Li₂Al₂Si₃O₁₀·2H₂O (Fdd2) by r²SCAN -> shear modulus 24.5 GPa, Young's modulus 61.8 GPa, Poisson ratio 0.26, density 2.19 g/cm³, hydrostatic bulk modulus 42.5 GPa, universal anisotropy index 1.6
Rb2UNpSe6 (Fm-3m) by r²SCAN+rVV10 -> mean Bader charge (Rb) 0.84 e, mean Bader charge (U) 1.99 e, mean Bader charge (Np) 1.87 e, mean Bader charge (Se) -0.93 e
Rh-Sn compound Rh₇Sn₃ (C2/m) by r²SCAN -> absorption of a small sphere in water (400 to 700 nm) 13 μm²/μm³, absorption of a small sphere in water (700 to 1350 nm) 3.2 μm²/μm³
Y2RuSnSi (C2/m) by r²SCAN -> states at the Fermi level 0.51 per eV per atom